Computed values

Calculations on CaInO2 (space group P4/mmm) with r²SCAN yield a volume of 14 Å³/atom.
With GGA-PBEsol, we obtain for MgNi3Ge2 (space group P6mm) a volume of 14 Å³/atom.
Calculations on scheelite-type barium tungsten oxide (space group I4_1/a) with r2SCANh yield a volume of 17 Å³/atom.
Calculations on ScCuAl4 (space group I4/mmm) with r²SCAN yield a volume of 16 Å³/atom.
With r²SCAN, we obtain for MoFe2B2 (space group P4/mbm) a volume of 10 Å³/atom.
Calculations on MgBe4Se5 (space group P2_1) with r2SCAN+rVV10 yield a volume of 19 Å³/atom.
Calculations on SrPbCu4O4 (space group P-1) with r2SCAN+U yield a volume of 15 Å³/atom.
Calculations on LiBaN (space group Pca2_1) with r2SCAN+rVV10 yield a volume of 18 Å³/atom.